Q: What does r²SCAN + Boltzmann transport with a constant mean free path give for BaNb7O9 (space group P4/mmm) (r2SCAN structure) (remark: this method missed its lab check; the bands' parts of the mean Hall coefficient nearly cancel, so unequal scattering could change even its sign; so anisotropic that a polycrystal's value can lie far from the mean)?
A: The apparent carrier density from the size of the mean Hall coefficient at 295 K is 4.04 ×10²² cm⁻³ and the Hall mobility at 295 K per nm of mean free path is 0.577 cm²/(V s).

Q: What does r²SCAN+rVV10 give for a gain peak (mostly the Si-H stretch of SiH bonded to Si) in the infrared difference spectrum (after less before, reacting groups only, field normal to the surface, 20 cm-1 line width) of the step SiH3* → SiH* + H2(g) (at two bonded surface atoms (Si-SiH3 and Si-H)) on Si(110) surface with all other sites capped by H (1.3 nm² cell) (remark: the product may have lower forms)?
A: The harmonic wavenumber is 2021 cm-1.

Task: estimate the TASK result for near-interface V_S, amorphous SiO2 on 1L MoS2 (1.5 Å into the monolayer MoS2 from interface 2, at a site bonded to 3 Mo) (remark: one site in one model; one charge is only metastable; the defect moves or rebonds away from this site; includes a wider rearrangement of the stack; not converged with the cell's size; the same calculation in HSE06 missed its lab check).
Answer: transition level above valence band of monolayer MoS2 (+2/+1) -1.63 eV

Task: estimate the r²SCAN+rVV10 result for one Cl2 molecule in non-crystalline Si4O5N2 (at one cell's bottleneck, in a ring of 6 Si, 3 N and 3 O atoms, centred 1.85 Å from the nearest atom of the undisturbed glass, closest contact Cl to Si 2.66 Å, at the transition state) (remark: a learned potential made the glass; for the intact gas, which may also react with the glass).
Answer: harmonic wavenumber of the guest with the glass held still (highest mode) 540 cm-1, harmonic wavenumber of the guest with the glass held still (2nd highest mode) 250 cm-1, harmonic wavenumber of the guest with the glass held still (3rd highest mode) 250 cm-1, harmonic wavenumber of the guest with the glass held still (4th highest mode) 230 cm-1 and harmonic wavenumber of the guest with the glass held still (5th highest mode) 200 cm-1

Task: estimate the PBE0-D3(BJ) result for gaseous Hf(tBu)(NMe2)3.
Answer: dipole moment 1.78 D, HOMO energy -5.70 eV, calculated HOMO-LUMO gap 5.38 eV, zero-point energy 955.3 kJ/mol, standard entropy at 298 K 640 J/(mol K) and harmonic wavenumber of the strongest infrared band 2966 cm-1

Q: What does transition-state theory with Eckart tunneling on ωB97M-V//ωB97X-D3(BJ) give for the gas-phase abstraction Al(CH3)3 + H → Al(CH2)(CH3)2 + H2?
A: The log10 of the reaction probability per collision (100 °C, high-pressure limit) is -5.3, the log10 of the reaction probability per collision (200 °C, high-pressure limit) is -4.6, the log10 of the reaction probability per collision (300 °C, high-pressure limit) is -4.1 and the log10 of the reaction probability per collision (400 °C, high-pressure limit) is -3.7.

Q: What does r²SCAN ΔSCF on r²SCAN+rVV10 geometries give for a C atom (in a molecule with no bond to the surface; bonded to H, 2 C and Ru; one of 5 alike) of intact adsorbed (2,4-dimethylpentadienyl)(ethylcyclopentadienyl)ruthenium on a-SiO2 with OH coverage of 4.1 nm⁻² (coverage 0.69 per nm²) (remark: not checked against measurements; one small patch, and a learned potential made the glass; the surface is metastable, as it has a lower form)?
A: The core-level C 1s binding-energy shift (relative to C bonded to H, 2 C and Ru in gaseous Ru(EtCp)(dmpd), 1.43, 1.43 and 2.22 Å from its heavy neighbours) is 0.12 eV, the initial-state part of the C 1s shift (relative to C bonded to H, 2 C and Ru in gaseous Ru(EtCp)(dmpd), 1.43, 1.43 and 2.22 Å from its heavy neighbours) is 0.75 eV and the final-state (screening) part of the C 1s shift (relative to C bonded to H, 2 C and Ru in gaseous Ru(EtCp)(dmpd), 1.43, 1.43 and 2.22 Å from its heavy neighbours) is -0.63 eV.

Q: What does harmonic transition-state theory on rev-vdW-DF2 give for the reaction SiBr3I* → SiBr2I* + Br* on Si-terminated ZrSi2(021) (axes c < a < b) (remark: this method missed its lab check on barriers; the path may rise further; only an estimate, as no saddle converged)?
A: The log10 of the forward rate constant in s⁻¹ (200 °C) is 11.8, the log10 of the forward rate constant in s⁻¹ (300 °C) is 11.9, the log10 of the forward rate constant in s⁻¹ (400 °C) is 11.9, the log10 of the backward rate constant in s⁻¹ (300 °C, per site at unit coverages) is -3.4 and the log10 of the reaction probability per collision from the gas (300 °C) is 0.0.

Task: estimate the CCSD(T)//ωB97X-D3(BJ) result for the removal of one fluorine atom from an isolated SF5 molecule to leave SF4 (remark: not checked against measurements).
Answer: bond dissociation energy at 0 K 1.61 eV

Q: What does ωB97M-V/SMD//B3LYP-D4 give for Al–N bond cleavage in Al(OH)2(H2O)-NHAl(OH)2(H2O) (a cluster model of AlN) by H2SO4 in aqueous solution (3 further explicit waters, etchant at 1 mol/L, its parts already together, a path on which the metal first binds the new group) (remark: this method missed its lab check; the metal has fewer neighbors than in many solids, so may react far more easily than its film; the metal may hold too few waters; ωB97M-V's barriers on metals are below measured ones; forms with a further bridge, which can be much lower, were left out)?
A: The Gibbs energy barrier at 25 °C (largest rise from the reactants or any minimum reached first) is 90.5 kJ/mol and the log10 of the Eyring rate per bond in s⁻¹ (25 °C, 1 mol/L of preassociated etchant) is -3.1.

Q: What does r²SCAN ΔSCF give for the mean line of the regular Ti atoms inside the electrode in a stack of TiN(001)/amorphous Ta2O5/TiN(001) with an excess of 5.2 O atoms nm⁻² (remark: one small model of the interface)?
A: The core-level Ti 2p3/2 binding energy (from the Fermi level, calibrated to one measured line) is 455.05 eV.

Q: What does rev-vdW-DF2 on r²SCAN+rVV10 geometries give for the reaction B-N + HF → B-F + H-N of one molecule with one B-N bond in a-SiBCN (8 at.% H, Si28B24N54C8H10 supercell) (at one 1.43 Å bond picked as typical, with the attacked B bonded to 3 N, and the leaving N to 3 B at angles of 111° and 123° to the bond) (remark: not checked against measurements; the glass is a bond-switching model; this glass's gap and easiest reactions may be those of defects)?
A: The energy of the molecule beside the bond before it reacts (relative to the free gas and the empty glass) is -0.80 eV.